{"compound": "NbC", "system": "film with its surfaces parallel to the (110) planes, thickness ~13 Å, V replacing the outermost Nb atoms", "method": "RPBE", "DOS near EF (about ±0.2 eV) [states/eV per atom]": 0.510}
{"compound": "alpha-quartz SiO2", "system": "neutral silicon vacancy, supercell size: 27 atoms", "method": "PBE0@PBE", "theoretical max. energy gap near EF [eV]": 3.692, "theoretical energy separation between the highest filled and lowest empty states [eV]": 1.516, "total spin moment per cell [μB]": 4, "maximum local spin moment [μB]": 0.608, "experiment": "undoped SiO2 (quartz, P3121): band gap = 9.0 eV (approximate)"}
{"compound": "HfTaS2TeSe", "system": "2D sheet", "method": "RPBE", "work function φ [eV]": 4.65}
{"compound": "(110) Ta surface", "space_group": "Im-3m", "system": "4.6 Å thin film", "method": "DFT-PBE", "remark": "doubtful: it includes the strain energy of another functional's geometry", "surface energy σ [J/m^2]": 2.39, "experiment": "Ta (Im-3m): mean surface energy = 2.5 J/m² (at the melting point)"}